Ta4AlC3 MAX phase, lanthanum-on-tantalum substitution (La(Ta)) (6-fold site), 12.5% La-doped / r²SCAN-L / electronic DOS in a window of about ±0.4 eV centered on the Fermi energy 0.277 states/eV per atom
W7Mo5 (Cmmm), V substituting for W (site 2 of 3), 1 in 14 / HSE / electronic DOS in a window of about ±0.4 eV centered on the Fermi energy 0.390 states/eV per atom
MgTiFe4 (F-43m) / r²SCAN+rVV10 (remark: doubtful) / electronic DOS in a window of about ±0.4 eV centered on the Fermi energy 0.808 states/eV per atom / spin polarization P close to the Fermi level -44.58 % / largest local spin magnetic moment μ_spin 2.474 μB
LaCuNiGe2 (Cmme) / HSE / electronic DOS in a window of about ±0.4 eV centered on the Fermi energy 0.320 states/eV per atom
Sc3O (P6322) / HSE03 / electronic DOS in a window of about ±0.4 eV centered on the Fermi energy 0.967 states/eV per atom
IrB3 (P63/mmc), neutral boron vacancy (V(B)) (6-fold site), 32-site supercell / r²SCAN / electronic DOS in a window of about ±0.4 eV centered on the Fermi energy 0.347 states/eV per atom
Sr2Au5Al5 (Pmmm), palladium-on-gold substitution (Pd(Au)) (next to 6 Al), sublattice concentration 1/10 / r²SCAN+SOC / electronic DOS in a window of about ±0.4 eV centered on the Fermi energy 0.377 states/eV per atom
Ti2NbAl9 (I4/mmm) / HSE / electronic DOS in a window of about ±0.4 eV centered on the Fermi energy 0.270 states/eV per atom